- monoclinic ZrO2 (P21/c), Ni on Zr's site, charge +1, spin 1/2, about C1 symmetry, nucleus: Zr with 7 O at 2.04 to 2.42 Å, 2.42 Å from the atom with the most spin: HSE06 (remark: hardly checked against measurements for such a metal; a lower, rearranged state exists; the isotropic part is numerically unsure by about 3 MHz; the isotropic part lacks core polarization) zirconium-91 principal hyperfine coupling (smallest in magnitude) 5.77 MHz, A(⁹¹Zr) principal value (middle in magnitude) 6.05 MHz, A(⁹¹Zr) principal value (largest in magnitude) 6.74 MHz